Computed values

Crystal, Space group, Case, Functional, Remark, Result
trigonal SnGe₂O₆, "P3̄1m, no. 162", -, LDA (VWN), -, calculated Eg 1.54 eV
A15 V₃Si, -, -1% strain applied along the [110] axis, DFT-PBEsol, -, lowest ω_opt(Γ) (< 0 if imaginary) 119.0 cm-1
rhombohedral In₄GaAs₂Sb₃, "R3m, no. 160", -, DFT-r2SCAN, without LO-TO splitting, highest Γ-point phonon frequency 215 cm-1
tetragonal ZrAuGa₂, "P4/mmm, no. 123", -, DFT-HSE06, -, calculated Eg 0.00 eV
Zn3HgSe2STe, Pm, -, r2SCAN+D4, -, electron effective mass 0.10 mₑ
trigonal RbKNaRhH₆, "P3m1, no. 156", -, DFT-r2SCAN, -, mean clamped-ion dielectric constant 2.704; directionally averaged long-wavelength refractive index 1.644; refractive index difference ne − no -0.030
Co2HfSi2, I4/mmm, at 6 GPa, DFT (LDA), -, "near-Fermi-level density of states (DOS, window half-width ≈ 0.2 eV) 0.454 states/eV per atom"
Sn2O3, R-3, -1.2% biaxial strain in the (0001) plane, DFT (LDA), doubtful: it relaxed to a cell whose proportions differ from the given one's by over 8%, lowest ω_opt(Γ) (< 0 if imaginary) 110.9 cm-1
orthorhombic LaCuGa₂Al, "Imm2, no. 44", -, SCAN, -, calculated Eg 0.00 eV
trigonal Zr₃Nb₂MoN₆, "P3m1, no. 156", -, DFT-PBEsol, -, electron-phonon resistivity at 300 K 102.3 μΩ cm
monoclinic CuAg₄Sn, "C2/m, no. 12", -, AM05, -, ΔEf 0.04 eV/atom
cubic ZrAuAl, "F4̄3m, no. 216", -, DFT-r2SCAN, -, volumetric mass density 8.412 g/cm³; average nearest-neighbor distance 2.724 Å; unit-cell edge length a 6.290 Å; mean distance between the zirconium site and the 4 closest atoms 2.724 Å
tetragonal CuZn₂GaTe₄, "I4̄2m, no. 121", (100) in-plane biaxial strain of +0.8%, DFT-PBEsol, without LO-TO splitting, highest Γ-point phonon frequency 198 cm-1
tetragonal MoWO₆, "P4/n, no. 85", -, DFT-PBEsol, -, cell volume per atom 13.5 Å^3/atom
orthorhombic Nb₂TaC₃, "Immm, no. 71", -, DFT-r2SCAN, -, electron-phonon resistivity at 300 K 23.7 μΩ cm
Cs2NaZnF6, Fm-3m, at 4 GPa, DFT (LDA), -, cell volume per atom 14.3 Å^3/atom